DFT results

compound	symmetry	method	worst-axis resistivity scaling figure of merit ρ$_{0}$ × λ [×10⁻¹⁶ Ω m²]	degree of transport spin polarisation [%]
La2 Mg1 O6 Rh1	P-1	DFT-r2SCAN	122	-100